DFT results

When Hf3N (P6322) is calculated with PET-OMat-S (machine-learned potential), the volume per atom is 17.4 Å³ per atom.